O vacancy with 2 N in place of 2 O beside it near the interface of amorphous La$_{2}$O$_{3}$ on amorphous SiO$_{2}$, distance from interface 1 into the amorphous La$_{2}$O$_{3}$: 1.8 Å; DFT (r2SCAN) (remark: one site in one model; one charge is only metastable; the glass itself may hold the carrier; the defect moves or rebonds away from this site; includes a wider rearrangement of the stack; the same calculation in HSE06 missed its lab check); (0/-1) charge transition level above the VBM of amorphous La$_{2}$O$_{3}$ 3.86 eV